DFT results

DFT-r2SCAN predicts that hexagonal Na₃OI (P6₃/mmc) has a magnetic moment of 0.00 Bohr magnetons per atom.

DFT-r2SCAN predicts that orthorhombic Sr₂MnGaO₅ (Cmc2₁) has a magnetic moment of 0.44 Bohr magnetons per atom.

r2SCAN+U predicts that orthorhombic CsKVF₇ (Pmmn) has an average discharge voltage to a 1.5 V cutoff vs. Li metal of 3.22 V, a lithium storage capacity with a lower cutoff voltage of 1.5 V of 264 mAh/g and a volume expansion on discharge to 1.5 V vs. Li metal of -1 %.

r2SCAN+rVV10 gives orthorhombic YVO₃ (Pnma) a magnetic moment of 0.40 Bohr magnetons per atom.

DFT-r2SCAN gives tetragonal Ca₂MnO₃Cl (P4/nmm) a volume per atom of 14.4 A^3/atom.

diffusion Monte Carlo on cohesion (with LDA's fixed nodes) predicts that orthorhombic ClF₅ (chlorine pentafluoride) (Pnma) has a DMC atomization energy per atom of 1.34 eV per atom.

DFT-r2SCAN gives tetragonal CeEuN₂ (P4/mmm) a bulk modulus B of 129 GPa.

DFT-r2SCAN gives monoclinic KCr₅Te₄Se₄ (C2/m) an E_f of -0.73 eV per atom.